Computed values

Crystal & Space group & System & measured & Method & Remark & Work function Φ [eV] \\
\hline
(10$\bar{1}$0) 4H-copper surface & P6$_3$/mmc & 4.5 Å film & Cu (Fm-3m): work function = 4.8 eV (photoelectric) & LDA & - & 5.1 \\
(11$\bar{2}$0) rhombohedral IrCu surface & R$\bar{3}$m & 4.0 Å film & - & r²SCAN & - & 4.4 \\
(11$\bar{2}$0) WC-type niobium nitride surface & - & 7.3 Å film & NbN (phase not stated): work function = 3.92 eV & PW91 & - & 3.7 \\
(001) monoclinic CdIn$_2$ surface & C2/m & 22.8 Å film & - & PBE & - & 3.9 \\
(111) fcc gold surface & - & 14.4 Å film & work function = 5.3 eV (single crystal, (111) face) & PBE & - & 5.2 \\
(010) orthorhombic Ir$_3$Pt surface & Pmmn & 7.7 Å film & - & PBE & - & 5.7 \\
MoGeSi & P21/m & (010) surface, 5.1 Å film & - & PBE & - & 4.6 \\
(100) monoclinic Sc$_4$AlN$_5$ surface & C2/m & 4.5 Å film & - & PBEsol & - & 3.5 \\
(001) rocksalt zirconium nitride surface & Fm$\bar{3}$m & 11.4 Å film & ZrN (Fm-3m): work function = 3.9 eV & PBE & - & 2.3 \\
W4Mo & Fmmm & (010) surface, 6.8 Å film & - & PBE & - & 4.8 \\
carbon & - & two-dimensional crystal & - & RPBE & - & 4.0 \\
CsC8 & P6/mmm & (10-10) surface, 4.3 Å film & - & LDA & - & 4.3 \\
YAgSi & P-62m & (10-10) surface, 12.0 Å film & - & PBE & - & 2.5 \\
orthorhombic copper aluminum diselenide & Amm2 & two-dimensional crystal, 1 layer & - & PBE & doubtful & 4.2 \\
(10$\bar{1}$0) hexagonal iron monoantimonide surface & P6$_3$/mmc & 10.3 Å film & - & PBE & - & 4.4 \\
(001) B27 titanium monosilicide surface & - & 5.0 Å film & - & PBEsol & - & 4.4 \\
BaNi2PAs & I4mm & (100) surface, 5.9 Å film & - & PBEsol & - & 3.4 \\
(010) orthorhombic TiVS$_2$ surface & Pmc2$_1$ & 17.4 Å film & - & LDA & - & 3.2 \\
TaWS$_4$ & - & two-dimensional crystal & - & PBE & - & 5.8 \\
GeTe & - & (10-10) film, about 7 Å thick, with S for the outermost Te & - & HSEsol & doubtful: the step to a band edge, which was taken from another method's bands, may not hold here & 5.0 \\
(100) tetragonal LaPd$_2$Sb$_2$ surface & P4/nmm & 4.6 Å film & - & AM05 & - & 4.1 \\
(010) marcasite-type ruthenium diantimonide surface & - & 16.7 Å film & - & rVV10 & - & 4.8 \\
titanium digermanide & - & (001)-oriented film, about 11 Å thick, with Mo for the outermost Ti & - & LDA & - & 4.6 \\
(10$\bar{1}$0) trigonal palladium ditelluride surface & P$\bar{3}$m1 & 17.5 Å film & - & r2SCAN+rVV10 & - & 4.9 \\